| formula | symmetry | system | functional | substitution energy [eV] |
|---|---|---|---|---|
| Zn4SSe3 | I-42m | P substituting for Se (site 2 of 2), 1 in 12 | r2SCAN meta-GGA | 2.20 |